* vacuum-separated HfO2 (100) slab containing 3 cation planes and constructed from the tetragonal structure (space group P42/nmc), orientation given in the axes of a 3.6 × 3.6 × 5.2 Å cell, both faces clean: PBEsol on r2SCAN+rVV10 geometries (remark: not checked against measurements; the film left that phase as it relaxed, and what it became depends on the search) surface excess energy per unit area relative to the parent crystal, averaged over both sides 1.450 J/m2, total energy relative to the bulk m-phase (P21/c) 1244.2 meV per cation, absolute vacuum-level difference between the two surfaces 0.00 eV
* amorphous SiO2 with 4.1 OH per nm², reaction O-H* + Ru(dmbd)(CO)3 → O-Ru(CO)3(dmbd·H)* (Ru(dmbd)(CO)3 = tricarbonyl(2,3-dimethylbutadiene)ruthenium) at a full inhibitor layer of trimethoxy(propyl)silane (bound by Si(nPr)(OMe)3 + H* → SiC5H13O2* + CH4O; 2.8 per nm²), less one molecule per cell,, 1.45 nm² cell, gas at 10 Pa: transition-state theory on ωB97M-V//r2SCAN+rVV10 (remark: not checked against measurements; an unconfirmed saddle; one patch of a glass that a learned potential made; the slab has a lower form; with estimated vibrations) log k (base 10, k in s⁻¹) for the surface reaction from the adsorbed state at 250 °C -8.7
* gaseous (CH2SiCl2)2, name: 1,1,3,3-tetrachloro-1,3-disilacyclobutane: CCSD(T)//ωB97X-D3(BJ) vertical ionization energy 10.43 eV, adiabatic ionisation energy 9.80 eV, adiabatic electron affinity (AEA) 0.56 eV
* amorphous Ga-Zn-O with Ga:Zn = 1:1, O atom (bonded to 3 Ga; 3.67 Å from the defect) at an O vacancy holding two H (charge 0; as two H on metals; the missing O was bonded to 2 Ga and 1 Zn; nearest metals Ga at 1.8 Å, Zn at 1.9 Å, Ga at 2.2 Å, Zn at 3.2 Å and Ga at 3.2 Å): LAK on r2SCAN geometries (remark: such values missed their lab check; a learned potential made the glass) ¹⁷O C_Q 5.79 MHz
* the gas-phase ligand exchange Ni(CH2CHCH2)2 + Zn(C2H5)2 → Ni(CH2CHCH2)(C2H5) + Zn(CH2CHCH2)(C2H5): r2SCAN-D4//ωB97X-D3(BJ) (remark: not checked against measurements; the saddle lies below the separated products) enthalpy of activation at 298 K (singlet pathway, from separated reactants) -9.4 kJ mol⁻¹
* the reaction Mo(CH2CHCH2)Cp(CO)2* → Mo(CH2CHCH2)Cp(CO)* + CO* on Mo(110): optB88-vdW//rev-vdW-DF2 (remark: the same calculation in rev-vdW-DF2 missed its lab check; it probably has a faster way to split) Ea from the adsorbed reactant 0.35 eV, transition-state energy relative to the gas-phase reactant -4.50 eV
* amorphous InGaZnO4 of low density (5.24 g/cm³), O atom (bonded to 2 In, 1 Ga and 1 Zn; 3.06 Å from the defect) at an O vacancy holding one H (charge +1; as H on metal; the missing O was bonded to 2 In and 2 Zn; nearest metals In at 2.0 Å, Zn at 2.2 Å, In at 2.2 Å, Zn at 2.3 Å and Ga at 3.4 Å): DFT-r2SCAN (remark: such values missed their lab check; a learned potential made the glass) ¹⁷O C_Q -2.57 MHz, electric-field-gradient (EFG) asymmetry η 0.84
* an isolated pair of neutral Ga and Hf atoms, lowest electronic state found, classical scattering by the repulsive part of the potential, by centre-of-mass energy: scalar-relativistic ωB97M-V (remark: not checked against measurements) momentum transfer cross-section σmt at a collision energy of 100 eV 4.49 Å², momentum transfer cross-section σmt at a collision energy of 300 eV 2.85 Å², momentum transfer cross-section σmt at a collision energy of 1000 eV 1.62 Å², momentum transfer cross-section σmt at a collision energy of 3000 eV 0.912 Å²
* amorphous Ga-Zn-O with Ga:Zn = 2:1, Zn atom (bonded to 3 O and 1 H; to 3 O without the defect; 1.69 Å from the defect) at interstitial H (charge -1; as H on metal; nearest metals Zn at 1.6 Å, Zn at 1.7 Å, Zn at 2.4 Å, Zn at 2.8 Å and Ga at 3.5 Å): LAK on r2SCAN geometries (remark: such values missed their lab check; a learned potential made the glass; usually not the lowest form at this charge; includes a lasting rearrangement of the glass) C_Q (e²qQ/h) of ⁶⁷Zn 19.2 MHz
* Si dangling bond (backed by two Si and one O) near the interface of SiO2 on Si(001) under 1.5% biaxial compression, 0.8 angstroms inside the silicon from interface 2: HISS (remark: one site in one model; one charge is only metastable; the same calculation in HSE06 failed its lab check) trap energy ET − EV for the 0/-1 transition, referenced to the Si valence band 1.58 eV
* hydroxyl-covered wurtzite-type ZnO(0001) bearing 5.6 bridge-bonded OH groups per square nanometer, intact adsorbed MoO2Cl2, surface concentration Γ = 0.92 nm⁻²: r2SCAN on r2SCAN+rVV10 geometries (remark: the slab has an unscreened polarization field; partly dissociated, with a bond stretched by over 18%; a bond of the surface opens) change in vacuum level on adsorption (after minus before) 1.97 eV
* SiGe (F-43m) at 6.25% C occupancy of the Si site (1.5×10²¹ C atoms per cm³), periodically doped ordered alloy, neutral impurities, r2SCAN cell parameters from before doping, excluding SOC: HSE06 on r2SCAN geometries (remark: not checked against measurements) host-core-aligned shift of the valence band maximum (VBM) with doping -0.012 eV, Bloch character retained by the valence band edge 94 %, C character of the VBM 2.8 %, ΔEC on doping (host-core aligned) 0.009 eV, retained spectral weight at the conduction band minimum (CBM) 95 %, CBM weight on C 3.3 %
* W–C2H5 bond cleavage in adsorbed W(C2H5), giving W* + C2H5*, on W(110): harmonic transition-state theory on r2SCAN+rVV10//rev-vdW-DF2 (remark: the same calculation in rev-vdW-DF2 missed its lab check on barriers) base-10 logarithm of the forward reaction rate constant in s⁻¹ at 200 °C 8.6, base-10 logarithm of the forward reaction rate constant in s⁻¹ at 300 °C 9.3, base-10 logarithm of the forward reaction rate constant in s⁻¹ at 400 °C 9.9, log10 of the backward rate constant in site⁻¹ s⁻¹ at 300 °C and unit coverages 6.4
* isolated neutral Cu–Cs diatomic system, lowest state found, E(AB) − E(A) − E(B): scalar-relativistic ωB97M-V (remark: not checked against measurements) pair potential V(r) at r = 0.3 Å 9554.7 eV, pair potential V(r) at r = 0.35 Å 6427.3 eV, pair potential V(r) at r = 0.45 Å 3185.5 eV, pair potential V(r) at r = 0.5 Å 2278.0 eV, pair potential V(r) at r = 0.6 Å 1255.2 eV, pair potential V(r) at r = 0.7 Å 740.2 eV
* the gas-phase reaction Mg(OiPr)2 + H2O → Mg(OH)(OiPr) + iPrOH: r2SCAN-D4//PBE0-D3(BJ) (remark: not checked against measurements; the saddle lies below the separated products; the reactants first form a complex; the barrier from the reactants' complex may be much higher) single-step enthalpy of the transition state relative to separated reactants at 298 K -93.8 kJ mol⁻¹
* single Rh atom on freestanding pristine monolayer InSe: RPBE on r2SCAN+rVV10 geometries (remark: not checked against measurements) penetration barrier through the sheet from the most stable site 1.75 eV